{"compound": "CuCl(110) slab", "system": "ligand transfer Cl* + SiI(CH3)3 → I* + SiCl(CH3)3, which hands I to a top Cu atom (originally bonded to 3 Cl), surface unit cell of 1.60 nm²", "method": "rev-vdW-DF2//r2SCAN+rVV10", "remark": "r2SCAN+rVV10 missed its lab check on barriers; the whole slab distorted, so it may not be the real surface", "activation energy from the adsorbed state [eV]": 1.00, "saddle-point energy relative to the separated reactants [eV]": 0.38, "reverse barrier from the adsorbed products [eV]": 1.01, "overall barrier including desorption (largest rise from any state to a later one) [eV]": 1.00}